Computed values

a GaIn$_4$As$_3$Sb$_2$(010) slab (Cm) (6.6 Å film) was studied in N12-SX, where its ionisation energy equals 4.96 eV. Ge on the Ga site (site 4 of 4) in Al$_2$Ga$_2$AsSb$_3$ (Pm) (1 in 8) was studied in DFT-HSE06 (remark: doubtful: it includes the strain energy of another functional's geometry), where its substitution energy E$_{sub}$ equals 1.46 eV. Within DFT (LDA), TiRb$_2$Cl$_4$Br$_2$ (I4/mmm) (remark: doubtful: it includes the strain energy of another functional's geometry) is found to have a formation energy from the elements of -2.05 eV atom⁻¹. Within DFT-PBEsol, Ag$_2$Rh$_2$Ca$_3$SrN$_2$ (Fmmm) is found to have a density of states within about 0.4 eV of the Fermi energy of 0.384 states/eV per atom, a VRH shear modulus G of 41.04 GPa, a Young's modulus (Voigt–Reuss–Hill average) of 105.0 GPa, a highest phonon frequency at q = 0 for the cell used in the calculation of 829.0 1/cm, an alloy formation enthalpy from the P4/mmm parent compounds Ca$_2$RhAgN and Sr$_2$RhAgN of 11.49 meV atom⁻¹ and a ν$_H$ of 0.279.